[HISS] Co in P6/mmm, (0001) surface, 8.0 Å film (remark: doubtful: the cells may be in different spin or electronic states, so their differences needn't come from the stated change): density of states within about 0.2 eV of the Fermi level = 0.162 states/eV per atom, spin polarisation near the Fermi level = 6.55 %, largest spin moment on one atom = 2.178 μB
[r²SCAN] Cd3Zn4Te7 in P1: lattice constant a = 4.440 Å, lattice constant b = 7.708 Å, lattice constant c = 13.43 Å
[PBEsol] LiLuTe2 in R-3m, (11-20) facet, 18.9 Å thick film: surface energy = 0.7 J/m²
[r²SCAN] HfPt8 in I4/mmm, neutral vacant Pt site (Va_Pt) (next to 2 Hf and 10 Pt), 27-atom cell, Pt-rich growth conditions: defect formation energy = 1.0 eV
[PET-MAD-S 1.6 (machine-learned potential)] MoPt3Cu2 in P4/mmm: energy of formation = -0.3 eV per atom
[r²SCAN] Ti5Si in Cmmm, (100) surface, 3.9 Å film: work function = 3.7 eV
[HSE12s] Ti2SnN in R3m, (11-20) surface, 7.7 Å film: calculated band gap = 0.0 eV
[PBEsol] BaAg12 in C2/m (remark: doubtful): density of states within about 0.4 eV of the Fermi level = 0.274 states/eV per atom
[r²SCAN] Ti2W2C3 in C2/m, (001) facet, 10.3 Å thick film: work function = 4.1 eV
[PBEsol+DMFT] CV2 in P-3m1, Ge dopant on a C site (Ge_C), 1 out of 9: largest lasting moment of a d shell in the paramagnet = 0.137 μB, largest instantaneous moment of a d shell = 1.798 μB
[HSE06] PtNiAl2 in Fm-3m, (110) facet, 4.2 Å thick film: work function = 4.9 eV
[HSE06] In4AlAs2Sb3 in Imm2, (100) facet, 8.9 Å thick film: electron affinity = 3.7 eV
[LDA] MnNi3Ga2 in P-3m1, (10-10) surface, 10.5 Å film (remark: doubtful: it includes the strain energy of another functional's geometry): surface energy = 2.2 J/m²
[r²SCAN+rVV10] fluorite-type PtSn2: density of states within about 0.4 eV of the Fermi level = 0.336 states/eV per atom
[MACE-MPA-0 (machine-learned potential)] Ti4In2C in I4_1/amd, Nb dopant on a Ti site (Nb_Ti) (13-fold site), 1 out of 16: substitution energy = 0.4 eV
[PBEsol] tetrataenite (NiFe): density of states within about 0.4 eV of the Fermi level = 0.833 states/eV per atom, spin polarisation near the Fermi level = -20.66 %, largest spin moment on one atom = 2.564 μB [lab value: Fe0.5Ni0.5 (alloy, Fm-3m): ordered moment 2.54 μB (single crystal, for Fe, 300 K, disordered, neutron scattering)]